DFT results

Formula	Symmetry	System	Functional	Remark	Result
RhNiZn2	Fm-3m	neutral missing zinc atom (v_Zn), periodic cell with 32 atoms	OFR2	-	D(E) averaged from about 0.4 eV below to about 0.4 eV above EF 0.583 states/eV per atom
Hf2NiP(010) slab	P21/m	7.1 Å thin film	LDA	-	D(E) averaged from about 0.2 eV below to about 0.2 eV above EF 0.808 states/eV per atom
InGaAsSb(010) slab	Cm	4.3 Å thin film	r²SCAN	-	average distance from each atom to its closest neighbor 2.516 angstrom; z_max − z_min of the slab's atomic positions 3.301 angstrom; shortest nearest-neighbor distance 2.397 angstrom
chalcopyrite AgAlS2	-	substitutional mercury on the aluminum site (Hg_Al), on 1 of 8 sublattice sites	MACE-MPA-0+D3(BJ) (machine-learned potential)	-	substitution energy E_sub 3.10 eV
Ru3NiAl4	Pmmm	substitutional palladium on the nickel site (Pd_Ni), on 1 of 4 sublattice sites	HSE06	-	D(E) averaged from about 0.4 eV below to about 0.4 eV above EF 0.268 states/eV per atom
La3BiO	R-3m	H substituting for O, 1 in 9	LDA	doubtful: it includes the strain energy of another functional's geometry	substitution energy E_sub 5.26 eV
Zn2Cd2SSeTe2	Amm2	-	HSE06	doubtful: it includes the strain energy of another functional's geometry	enthalpy of mixing ΔH_mix from the Amm2 end members Cd4SSeTe2 and Zn4SSeTe2 12.18 meV per atom
CaFeGaO4	Cmcm	neutral Li interstitial, 28-atom cell, from the pure elements	r2SCAN+rVV10	doubtful: it includes the strain energy of another functional's geometry	formation energy -0.81 eV
Ga4TeSeS2	Cm	-	PET-OMAD-S+D3(BJ) (machine-learned potential)	-	V/N 22.7 Å3/atom
stannite Cu2HgGeS4	I-42m	Nb substituting for Hg, 1 in 5	r²SCAN	-	net spin magnetic moment per cell 1 μ_B; max. atomic spin moment ms 0.714 μ_B
Pd2Te3	R-3m	neutral missing tellurium atom (v_Te) (6-fold site), periodic cell with 35 atoms	mBEEF	-	D(E) averaged from about 0.4 eV below to about 0.4 eV above EF 0.547 states/eV per atom
Zn2ZrGe2	Cmcm	(001) surface, 7.6 Å film	r²SCAN	-	surface formation energy 1.27 J/m2
Nb2WMoC4	P3m1	(11-20) surface, 5.9 Å film	r²SCAN	-	average distance from each atom to its closest neighbor 2.089 angstrom; z_max − z_min of the slab's atomic positions 4.457 angstrom; shortest nearest-neighbor distance 2.007 angstrom
ZrCuAl(11-20) slab	P-6m2	8.4 Å thin film	r2SCAN-L	-	WF 4.19 eV
K4W2OCl10	Fmmm	substitutional bromine on the chlorine site (Br_Cl) (3-fold site), on 1 of 20 sublattice sites	optB88-vdW	-	D(E) averaged from about 0.4 eV below to about 0.4 eV above EF 0.618 states/eV per atom
Na2H4AlO4Cl	P4/nmm	neutral missing aluminum atom (v_Al), periodic cell with 48 atoms	GGA-PBEsol	-	average nearest-neighbor outward relaxation at the defect site -0.221 angstrom; maximum atomic displacement in the host lattice 2.144 angstrom
corundum-type Ti2O3	R-3c	substitutional indium on the titanium site (In_Ti), on 1 of 16 sublattice sites	r²SCAN	-	substitution energy E_sub 4.44 eV
HfGaS	P4/nmm	neutral missing gallium atom (v_Ga), periodic cell with 24 atoms	LDA+SOC	-	D(E) averaged from about 0.4 eV below to about 0.4 eV above EF 0.362 states/eV per atom
LiZn2GaO4	I-42m	neutral missing zinc atom (v_Zn), periodic cell with 32 atoms	GGA-PBEsol	-	net spin magnetic moment per cell 1.931 μ_B; max. atomic spin moment ms 0.356 μ_B
VWMoGe6(100) slab	Fmm2	4.6 Å thin film	GGA-PBEsol	-	WF 4.51 eV
Hf2Pt2Se5Te3	Pm	neutral missing platinum atom (v_Pt) (next to 3 Se and 3 Te), 24-atom simulation cell, with respect to the elemental phases	r2SCAN+D3(BJ)+SOC	doubtful: it includes the strain energy of another functional's geometry	formation energy 2.24 eV
Ti5In4(110) slab	I4/mmm	7.1 Å thin film	r²SCAN	-	WF 4.36 eV
K2PdTe2	Immm	(100) surface, 12.0 Å film	r²SCAN	-	WF 3.42 eV
Sn3Ge9Si2	P1	neutral Ge vacancy (site 2 of 9), 28-atom cell, from the pure elements	r²SCAN	-	formation energy 2.21 eV